Simulation summary

Q: What does RPBE give for Cd2SiGeO6 (R-3)?
A: The computed band-gap energy is 2.0 eV.

Task: estimate the r²SCAN result for MgZnGeO4 (Imma, No. 74).
Answer: unit cell dimension a 5.837 angstrom, b 5.899 angstrom and cell parameter along the c axis 8.291 angstrom

Q: What does GGA-PBEsol give for the (010) surface plane of cadmium antimonide (CdSb) (Pbca, No. 61) (thickness t = 8.3 Å)?
A: The E_vac − E_CBM is 3.9 eV.

Task: estimate the GGA-PBEsol result for the (11-20) surface plane of WMoC (tungsten molybdenum carbide) (P3m1, No. 156) (thickness t = 4.6 Å).
Answer: average nearest-neighbor distance 2.049 angstrom, film thickness (nucleus to nucleus) 3.219 angstrom and separation of the closest pair of atoms 2.013 angstrom